Calculated properties

Calculations on HgSn3 (P63/mmc) with PBE+D3 (remark: doubtful: the k-mesh, or the interpolation on it, may be too coarse) yield an electronic DOS in a window of about ±0.2 eV centered on the Fermi energy of 0.485 states/eV per atom.
With r2SCAN, we obtain for TiVSi2 (Pmmm) (+1.2% shear, axes [100] and [010]) an electronic DOS in a window of about ±0.2 eV centered on the Fermi energy of 0.645 states/eV per atom, an avg. Fermi velocity v_F of 4.142 10⁵ m/s, a strain-induced change in total energy of 1.047 meV per atom and a shear stress τ of 2.077 GPa.
With PBEsol, we obtain for SnGe2Si5 (P3m1) (at 2 GPa) an electronic DOS in a window of about ±0.2 eV centered on the Fermi energy of 0.129 states/eV per atom.
With PBE, we obtain for Cr3AuZn2 (P-3m1) an electronic DOS in a window of about ±0.2 eV centered on the Fermi energy of 0.826 states/eV per atom, a spin polarization around the Fermi energy of 27.94 % and a maximum local spin moment of 3.254 Bohr magnetons.
With PW91, we obtain for HfZrTi2N4 (Pmmm) an electronic DOS in a window of about ±0.2 eV centered on the Fermi energy of 0.416 states/eV per atom.
Calculations on In2GaS4 (P3m1) with PBE+D3(BJ) yield an electronic DOS in a window of about ±0.2 eV centered on the Fermi energy of 0.425 states/eV per atom.
Calculations on In4PSb3 (P3m1) (+0.8% (0001) biaxial strain) with r2SCAN yield an electronic DOS in a window of about ±0.2 eV centered on the Fermi energy of 0.036 states/eV per atom.
With r2SCAN, we obtain for AlP (P63/mmc) an electronic DOS in a window of about ±0.2 eV centered on the Fermi energy of 0.104 states/eV per atom.
With PW91, we obtain for a 2D sheet of TiVSe2Te2 an electronic DOS in a window of about ±0.2 eV centered on the Fermi energy of 0.524 states/eV per atom, a spin polarization around the Fermi energy of 41.09 % and a maximum local spin moment of 1.159 Bohr magnetons.
With PBEsol, we obtain for Ru3Sn2 (R-3m) an electronic DOS in a window of about ±0.2 eV centered on the Fermi energy of 1.237 states/eV per atom, a spin polarization around the Fermi energy of -4.93 % and a maximum local spin moment of 0.295 Bohr magnetons.
With rev-vdW-DF2, we obtain for InPbSe (R-3m) (in the unit cell of InPbTe) an electronic DOS in a window of about ±0.2 eV centered on the Fermi energy of 0.276 states/eV per atom.
When LaMnO3 (orthorhombic, Pnma) is measured, the ordered moment is 3.87 μB (for Mn). Calculations on cubic LaMnO3 with vdW-DF-cx yield an electronic DOS in a window of about ±0.2 eV centered on the Fermi energy of 0.235 states/eV per atom, a spin polarization around the Fermi energy of -25.83 % and a maximum local spin moment of 3.269 Bohr magnetons.